DFT results

amorphous SiO2 with 4.1 OH per nm², etch step (*O)2SiF2 + HCl(g) + NH3(g) → (*O)SiClF2 + *OH + NH3(g) (HCl breaking the Si-O back bond, with NH3 as the proton's relay; once the site has reacted with 1 HF), at the Si that starts bonded to F at 1.57, F at 1.58, O at 1.60 and O at 1.61 Å, whose 1.61 Å bond breaks, 1.45 nm² cell
functional: r2SCAN+rVV10
remark: not checked against measurements; a proton is already shared or passed in the adsorbed state; one patch of a glass that a learned potential made; one site of one small amorphous model; the surface is metastable, as it has a lower form
energy of co-adsorption of both molecules prior to reaction (exothermic negative): -2.08 eV